Na10CaPdSc4In2O16 (P-1) was studied in the Bethe-Salpeter equation (on r2SCAN's bands), where its binding energy of the lowest singlet exciton by the Bethe-Salpeter equation equals 2.559 eV, its height of the lowest singlet exciton above the lowest triplet equals 444.1 meV, its best-polarised oscillator strength of the first bright exciton equals 0.7 per nm³, its total oscillator strength of the first bright exciton equals 0.24 per nm³, its separation of the lowest singlet from the first that isn't dark equals 1610 meV and its height of the first bright exciton above the lowest singlet equals 2329 meV.
Ba1 Te6 Y2 Zr1 (P-31m, #162) was studied in DFT (r2SCAN), where its volume equals 41.2 Å³/atom.
Within DFT (r2SCAN), Fe4 N1(100) surface (I4/mmm, #139) is found to have a work function of 4.49 eV.
Within DFT (r2SCAN), Pd3PtHg4 (I4/mmm) is found to have a net moment of 0.00 μB/atom.
Within r2SCAN with the gap of HSE06, with independent particles, Ni1 Ru1 Sc2 Te2 (I-42d, #122) is found to have a film's extinction coefficient k at 365 nm of 2.19 and a film's refractive index n at 365 nm of 3.69.
As1 C1 Ta2 (P6₃/mmc, #194) was studied in DFT (r2SCAN), where its volume equals 14.2 Å³/atom.
Within DFT (r2SCAN), TlNi3ScHf3Te8 (Pm) is found to have a net moment of 0.00 μB/atom.
Within DFT (r2SCAN), As2 Ca1 O6 (Pnma, #62) is found to have a bulk modulus of 178 GPa.
Within DFT (r2SCAN), Ta9 W1 (R-3m, #166) is found to have a density of 16.92 g/cm³, an energy above competing phases of 13 meV/atom, a cohesive energy of 7.98 eV/atom and a states at Fermi level of 1.11 per eV per atom.
Fe3Te (P4/nmm) was studied in DFT (r2SCAN), where its volume equals 19.3 Å³/atom.
Within DFT (r2SCAN), Ca1 Ge1 (Pnma, #62) is found to have a volume of 24.6 Å³/atom.
Within r2SCANh, Ba3 N1 Nb5 O14 (Pc, #7) is found to have a calculated band gap of 2.21 eV.